First-principles data

formula  space group  system  theory  remark  result
CuPt-type As2GaIn  -  ε_biax = +1.6% in the (0001) plane  PBE  -  energy relative to the unstrained cell 4.564 meV/atom; mean in-plane stress, positive in tension 1.725 GPa
trigonal Ga3N2Sb  P3m1  ε_biax = +2.25% in the (0001) plane  rev-vdW-DF2  -  energy relative to the unstrained cell 12.46 meV/atom; mean in-plane stress, positive in tension 5.189 GPa
spinel cadmium gallium oxide  Fd-3m  ε_biax = -1% in the (001) plane  PBEsol  -  energy relative to the unstrained cell 1.339 meV/atom; mean in-plane stress, positive in tension -1.615 GPa
TiW  Pm-3m  -1.2% uniaxial strain along [111]  EAM (force field)  -  energy relative to the unstrained cell 2.483 meV/atom; uniaxial stress, positive in tension -4.059 GPa
RhBi2  P21/c  +1.5% biaxial strain in the (001) plane  SevenNet-0 (machine-learned potential)  -  energy relative to the unstrained cell 3.089 meV/atom; mean in-plane stress, positive in tension 1.296 GPa
CoNiCu  Cm  -3% uniaxial strain along [010], other dimensions held  MACE-MPA-0 (machine-learned potential)  -  energy relative to the unstrained cell 9.583 meV/atom; uniaxial stress, positive in tension -9.741 GPa
AgO4I  I-42m  +2.4% biaxial strain in the (001) plane  PET-OMAD-S+D3(BJ) (machine-learned potential)  -  energy relative to the unstrained cell 4.110 meV/atom; mean in-plane stress, positive in tension 1.732 GPa
orthorhombic BaO6SrTiZr  Pmm2  under uniaxial strain of +1.5% in the [001] direction, other dimensions fixed  rigid-ion Morse (force field)  doubtful  energy relative to the unstrained cell 2.853 meV/atom; uniaxial stress, positive in tension 4.368 GPa
Ru5GeSi2  P2/m  -3% biaxial strain in the (100) plane  MACE-MPA-0 (machine-learned potential)  -  energy relative to the unstrained cell 30.09 meV/atom; mean in-plane stress, positive in tension -12.05 GPa
Na5Cl4Br  R-3m  -1.2% biaxial strain in the (0001) plane  PET-MAD-S 1.6+D3(BJ) (machine-learned potential)  -  energy relative to the unstrained cell 1.021 meV/atom; mean in-plane stress, positive in tension -0.620 GPa
CoAg2Cu  R3m  -1% uniaxial strain along [0001]  PET-OMat-S (machine-learned potential)  -  energy relative to the unstrained cell 0.654 meV/atom; uniaxial stress, positive in tension -1.421 GPa
rhombohedral GeMg2O6Si  R3  under +4.5% shear between [11-20] and [0001]  MACE-MPA-0 (machine-learned potential)  -  energy relative to the unstrained cell 5.202 meV/atom; shear stress 3.879 GPa
tetragonal AlInP2  P-4m2  +0.5% [110] uniaxial strain  GFN1-xTB (tight binding)  -  energy relative to the unstrained cell 0.104 meV/atom; uniaxial stress, positive in tension 0.281 GPa
hexagonal AlGaIn2O6  P-6m2  ε_biax = -1% in the (0001) plane  r²SCAN  -  energy relative to the unstrained cell 2.606 meV/atom; mean in-plane stress, positive in tension -3.696 GPa
orthorhombic AgAlCuPt  Pmmm  ε_biax = -1% in the (001) plane  PET-MAD-S 1.6 (machine-learned potential)  -  energy relative to the unstrained cell 2.145 meV/atom; mean in-plane stress, positive in tension -2.432 GPa
orthorhombic Al2AsGa4P5  Pmm2  -1.5% [010] uniaxial strain  PET-OMAD-S (machine-learned potential)  -  energy relative to the unstrained cell 1.688 meV/atom; uniaxial stress, positive in tension -1.756 GPa
trigonal C2SiSn  P3m1  under uniaxial strain of -3% in the [0001] direction, other dimensions fixed  PET-MAD-S 1.6+D3(BJ) (machine-learned potential)  -  energy relative to the unstrained cell 16.35 meV/atom; uniaxial stress, positive in tension -13.70 GPa
orthorhombic Al2NbRu3  Cmmm  +2.4% [001] uniaxial strain  MACE-MPA-0 (machine-learned potential)  -  energy relative to the unstrained cell 8.230 meV/atom; uniaxial stress, positive in tension 7.339 GPa
hexagonal Na2CO3 (disodium carbonate)  P6_3/mmc  ε_biax = +3% in the (0001) plane  PET-OMAD-S (machine-learned potential)  -  energy relative to the unstrained cell 7.954 meV/atom; mean in-plane stress, positive in tension 3.325 GPa
monoclinic Al2AsN  Cm  +1% equibiaxial strain in (010), other strain components zero  SevenNet-l3i5 (machine-learned potential)  -  energy relative to the unstrained cell 2.179 meV/atom; mean in-plane stress, positive in tension 2.156 GPa
tetragonal HfO2 (hafnium(IV) oxide)  P4_2/nmc  -1.2% [001] uniaxial strain  PBEsol  -  energy relative to the unstrained cell 1.790 meV/atom; uniaxial stress, positive in tension -4.116 GPa
cubic Cl6CsKTe  F-43m  +4.5% equibiaxial strain in (111), other strain components zero  PET-MAD-S 1.6 (machine-learned potential)  -  energy relative to the unstrained cell 9.392 meV/atom; mean in-plane stress, positive in tension 0.912 GPa
W3Re  Immm  -1.6% uniaxial strain along [010]  EAM (force field)  -  energy relative to the unstrained cell 5.663 meV/atom; uniaxial stress, positive in tension -7.789 GPa
tetragonal AlAs4Ga3  P-4m2  +2% equibiaxial strain in (001), other strain components zero  PBE  -  energy relative to the unstrained cell 8.113 meV/atom; mean in-plane stress, positive in tension 2.627 GPa
cubic Ba2O6TiZr  Fm-3m  ε_biax = +4.5% in the (001) plane  PET-OMAD-S+D3(BJ) (machine-learned potential)  -  energy relative to the unstrained cell 52.19 meV/atom; mean in-plane stress, positive in tension 12.86 GPa
RuO4  C2/c  -1.5% biaxial strain in the (100) plane  r2SCAN+D3(BJ)  -  energy relative to the unstrained cell 1.223 meV/atom; mean in-plane stress, positive in tension -0.582 GPa
tetragonal CuO (copper monoxide)  P4_2/mmc  ε_biax = -3% in the (001) plane  CHGNet 0.3.0 (machine-learned potential)  -  energy relative to the unstrained cell 8.669 meV/atom; mean in-plane stress, positive in tension -3.759 GPa
AgBiP2Se6  -  two-dimensional (2D) nanosheet, biaxial in-plane strain ε = -3%  PET-MAD-S 1.6 (machine-learned potential)  -  energy relative to the unstrained cell 11.63 meV/atom; mean in-plane stress, positive in tension -1.655 N/m
rhombohedral Al4AsIn4P4Sb3  R3m  ε_biax = -0.5% in the (0001) plane  r²SCAN  -  energy relative to the unstrained cell 0.576 meV/atom; mean in-plane stress, positive in tension -0.703 GPa
monoclinic GeO4Sn  P2_1/c  ε_biax = +1% in the (001) plane  vdW-DF2  -  energy relative to the unstrained cell 1.495 meV/atom; mean in-plane stress, positive in tension 2.064 GPa
monoclinic Al3InN4  Cm  +1.5% [010] uniaxial strain  PET-MAD-S 1.6 (machine-learned potential)  -  energy relative to the unstrained cell 2.374 meV/atom; uniaxial stress, positive in tension 4.235 GPa
alpha-gallium sesquioxide  R-3c  ε_biax = +2.4% in the (0001) plane  r²SCAN  -  energy relative to the unstrained cell 17.00 meV/atom; mean in-plane stress, positive in tension 11.30 GPa